{"formula": "B3PAsSb", "sg": "P3m1, no. 156", "case": "at a pressure of 2 GPa", "xc": "HSE06", "calculated smallest direct gap [eV]": 2.394}
{"formula": "BeZn3Se4", "sg": "Pm", "case": "+2.4% biaxial strain in the (010) plane, other dimensions held", "xc": "r²SCAN", "lowest optical phonon at the zone centre (negative if imaginary) [cm⁻¹]": 60.91, "mean electronic relative permittivity": 6.135, "long-wavelength refractive index (mean over directions)": 2.477}
{"formula": "HfZrTiTe6", "sg": "P3m1, no. 156", "xc": "rVV10", "formation energy [eV/atom]": -0.74}
{"formula": "CaMn2Sn2", "sg": "I4/mmm, no. 139", "case": "at the lattice parameters of BaMn2Sn2", "xc": "PBEsol", "density of states within about 0.2 eV of the Fermi level [states/eV per atom]": 0.449, "largest spin moment on one atom [μB]": 3.655}
{"formula": "ordered Hf0.5Ti1.5SnC3", "sg": "P3m1, no. 156", "xc": "PBEsol", "elastic constant C33 [GPa]": 236.5, "elastic constant C44 [GPa]": 40.57, "Poisson's ratio (Hill average)": 0.346, "longitudinal speed of sound in a polycrystal [km/s]": 6.104, "transverse speed of sound in a polycrystal [km/s]": 2.965, "elastic Debye temperature [K]": 408.3}
{"formula": "CaZnSn", "sg": "P6_3/mmc, no. 194", "xc": "r2SCAN+SOC", "formation energy [eV/atom]": -0.57}
{"formula": "Y2ZrNiCu2Al3", "sg": "Amm2, no. 38", "xc": "SevenNet-l3i5 (machine-learned potential)", "volume [Å³/atom]": 18.0}
{"formula": "ordered Sr0.5Ca0.5AlSiO4F", "sg": "C2, no. 5", "xc": "r2SCAN+D3(BJ)-ATM", "mean electronic relative permittivity": 2.791, "long-wavelength refractive index (mean over directions)": 1.671}
{"formula": "RbLiSO4 (lithium rubidium sulfate)", "sg": "F-43m, no. 216", "case": "at the lattice parameters of CsLiSO4", "xc": "PBEsol", "calculated smallest direct gap [eV]": 5.005}
{"formula": "ordered La3Zn2Al0.5In0.5", "sg": "I4/mmm, no. 139", "xc": "r2SCAN+SOC", "formation energy [eV/atom]": -0.38}
{"formula": "Li2CaSi", "sg": "F-43m, no. 216", "xc": "PET-OMat-S (machine-learned potential)", "formation energy [eV/atom]": -0.25}
{"formula": "Rb2AuF5", "sg": "P4/mmm, no. 123", "xc": "HSE06", "remark": "without LO-TO splitting", "highest zone-center phonon [cm-1]": 571}
{"formula": "MoNbAl6", "sg": "Cmmm, no. 65", "xc": "WC", "density of states within about 0.2 eV of the Fermi level [states/eV per atom]": 0.401}
{"formula": "Y4Co2Pt2BC", "sg": "I4/mmm", "xc": "PET-OMat-S (machine-learned potential)", "formation energy [eV/atom]": -0.61}
{"formula": "ordered MgSe0.5Te0.5", "sg": "P3m1, no. 156", "case": "at a pressure of 3 GPa", "xc": "HSE06", "calculated smallest direct gap [eV]": 2.796}
{"formula": "KLu2NbO6", "sg": "C2/m, no. 12", "xc": "HSE06", "calculated smallest direct gap [eV]": 5.103}